Calculated properties

With r2SCAN+rVV10, we obtain for F-43m InSb(110) on top of F-43m ZnSe(110) a work of interfacial separation of 0.317 J/m^2, a shortest interfacial contact distance of 2.59 Å and an interfacial dipole energy of -0.349 eV.
With r2SCAN, we obtain for the Sc3Ga4 (001) surface in Immm a work function Φ of 2.68 eV.
With r2SCAN, we obtain for θ-TaN in P-6m2 a formation energy per atom of -1.34 eV per atom. As measured, TaN (phase not stated) has a formation enthalpy of -58.2 kcal/mol, or -1.26 eV/atom (298 K).
Calculations on P2_1/m MoTe2(001) on top of P-1 HfZrO4(110) [baddeleyite (110)] with r2SCAN+rVV10 (remark: this method failed a lab check: work of separation) yield a work of interfacial separation of 0.423 J/m^2.
Calculations on P-43m Cu3TaSe4(110) on top of Fd-3m Si(110), lattice match 2 with r2SCAN+rVV10 yield a work of interfacial separation of 1.08 J/m^2, a shortest interfacial contact distance of 2.28 Å and an interfacial dipole energy of -1.01 eV.
Calculations on I4/mcm Cr5B3(112) on top of R-3m Bi2Te2S(0001) with r2SCAN+rVV10 (remark: this method failed a lab check: work of separation) yield a work of interfacial separation of 2.35 J/m^2.
Calculations on tetragonal Mo2N with r2SCAN yield an incompressibility of 319 GPa. In experiments on Mo2N (phase not stated), the bulk modulus is 301 GPa.
Calculations on Cmcm NiB(010) on top of I-42m Cu2CdGeTe4(001) with r2SCAN+rVV10 yield a shortest interfacial contact distance of 2.07 Å and an interfacial dipole energy of 0.636 eV.
Calculations on a PdPt gate electrode on a-ZrO2 with r2SCAN (remark: a learned potential made the glass; this method failed a lab check: effective work function on HfO₂) yield an EWF of 5.00 eV.
Calculations on Pnma LaYO3(001) on P63/mmc LaSeF(10-10) with r2SCAN+rVV10 with HSE06 band edges yield a valence-band offset (LaYO3 minus LaSeF) of -0.953 eV and a conduction-band offset (LaYO3 minus LaSeF) of 2.96 eV.
With r2SCAN with HSE06 band edges, we obtain for a Tl gate electrode on a-HfO2 (remark: a learned potential made the glass; doubtful) a p-type Schottky barrier height of 4.05 eV.
With r2SCAN, we obtain for Mn3Co4Ga in I4/mmm a formation energy per atom of -0.16 eV per atom.
With r2SCAN, we obtain for Dy3Ni6Si2 in Im-3m an incompressibility of 130 GPa.
With r2SCAN+rVV10, we obtain for I4/mmm TaNi2(001) on top of Fm-3m Pt(100) a work of interfacial separation of 5.12 J/m^2, a shortest interfacial contact distance of 2.38 Å and a contact potential across the interface of -0.601 eV.
Calculations on a film of F-43m GaAs(111)B on Fddd RuGa2(001) with r2SCAN+rVV10 with HSE06 band edges yield a valence-band offset (GaAs minus RuGa2) of -0.789 eV and a conduction-band offset (GaAs minus RuGa2) of -0.0720 eV.
With r2SCAN+rVV10 with HSE06 band edges, we obtain for a film of Fm-3m PbSe(110) on Ama2 Sr2GeSe4(100) a valence-band offset (PbSe minus Sr2GeSe4) of 1.40 eV and a conduction-band offset (PbSe minus Sr2GeSe4) of -0.919 eV.
Calculations on P-6m2 WC(10-10) on top of P-62m NaO(10-10) with r2SCAN+rVV10 (remark: this method failed a lab check: work of separation) yield a work of interfacial separation of 1.13 J/m^2.
Calculations on Fd-3m C(111) on top of Cmce P(010), lattice match 2 with r2SCAN+rVV10 yield a shortest interfacial contact distance of 1.87 Å.
Calculations on RuAl(110)/AlF3(10−10) with r2SCAN+rVV10 with HSE06 band edges yield an n-type Schottky barrier height of 4.03 eV.
With r2SCAN, we obtain for an Ir3Ti gate electrode on a-ZrO2 (remark: a learned potential made the glass; this method failed a lab check: effective work function on HfO₂) an EWF of 4.62 eV.
With r2SCAN+rVV10, we obtain for Pm-3m HoRh(110) on top of P6_3mc CdS(11-20) (remark: this method failed a lab check: work of separation) a work of interfacial separation of 1.86 J/m^2.
Calculations on a film of R3m MoS2(0001) on Fm-3m SrF2(111) with r2SCAN+rVV10 with HSE06 band edges yield a valence-band offset (MoS2 minus SrF2) of 3.84 eV and a conduction-band offset (MoS2 minus SrF2) of -3.82 eV.
With r2SCAN+rVV10, we obtain for Fm-3m Ag(111) on top of R-3 MgTiO3(0001) (remark: this method failed a lab check: work of separation) a work of interfacial separation of 0.826 J/m^2.
With r2SCAN+rVV10, we obtain for P4_132 Nb3Al2C(100) on top of Fm-3m Xe(100) (remark: this method failed a lab check: work of separation) a work of interfacial separation of 0.251 J/m^2.